gas-phase reaction TiCl3(OtBu) → TiCl2(OtBu) + Cl by a collision-limit estimate on ωB97M-V//PBE0-D3(BJ) (remark: not checked against measurements) → upper bound on log10(k∞/s⁻¹) at 200 °C -23.5, upper bound on log10(k∞/s⁻¹) at 300 °C -16.4, upper bound on log10(k∞/s⁻¹) at 400 °C -11.4
clean α-Al2O3(0001), N atom (bonded to 2 H and C, and to Al of the surface) of intact adsorbed aniline, surface concentration Γ = 0.73 nm⁻² by r2SCAN ΔSCF on r2SCAN+rVV10 geometries → E_B(N 1s) (adsorbate-free surface E_vac = 0, calibrated to one experimental line) 406.99 eV
the reaction Mo(PF)F* → Mo(PF)* + F* on Mo(110) by optB88-vdW//rev-vdW-DF2 (remark: this method puts whole depositions too far uphill) → reaction energy at infinite separation of the adsorbed species 0.32 eV
4H-SiC (No. 186), substitutional fluorine impurity at the carbon site (F_C), C(k) site, total magnetization 0 μ_B (q = +1) and 1 μ_B (q = 0) by DFT-r2SCAN (remark: such barriers missed their lab check, and real ones can be far lower) → classical hole capture barrier at charge 0 from the configuration coordinate diagram 1.77 eV